r2SCAN run on orthorhombic YRh2B (space group Cmcm, orthorhombic) finished: real part of the dielectric function at 633 nm = 1.2, absorptive part ε2 of the complex permittivity for 633 nm light = 22